Computed values

Task: estimate the DFT-r2SCAN result for rhombohedral CaClNSr (R3m, #160) ((0001) biaxial strain, ε = +1.2%).
Answer: mean electronic relative permittivity 4.273

Q: What does DFT-PBEsol give for trigonal C2Cs2Pt (P-3m1, #164) (remark: doubtful)?
A: The mean electronic relative permittivity is 7.799 and the long-wavelength refractive index (mean over directions) is 2.793.

Task: estimate the DFT-PBE result for CuAu-ordered GaP0.5As0.5 (P-4m2, #115) (remark: doubtful).
Answer: mean electronic relative permittivity 12.87

Task: estimate the DFT-PBEsol result for tetragonal HgMg2SeTe2 (I-4m2, #119) (remark: doubtful).
Answer: mean electronic relative permittivity 8.153 and long-wavelength refractive index (mean over directions) 2.855

Q: What does DFT-PBEsol give for YCd2InO5 (P63/mmc) (remark: doubtful)?
A: The mean electronic relative permittivity is 5.101 and the long-wavelength refractive index (mean over directions) is 2.259.

Task: estimate the DFT-PBEsol result for monoclinic BaS2Sn (P2_1/c, #14).
Answer: mean electronic relative permittivity 7.783 and long-wavelength refractive index (mean over directions) 2.790

Task: estimate the DFT-r2SCAN result for cubic ordered AlP0.5As0.5 (F-43m, #216).
Answer: mean electronic relative permittivity 7.746

In the lab, unstrained O2Ti (rutile, P42/mnm) shows an electronic permittivity of 7 (single crystal, direction not clearly stated) and a refractive index of 2.71 (at 500 nm).
Task: estimate the DFT-PBEsol result for rutile O2Ti (+1% [001] uniaxial strain).
Answer: mean electronic relative permittivity 8.030 and long-wavelength refractive index (mean over directions) 2.834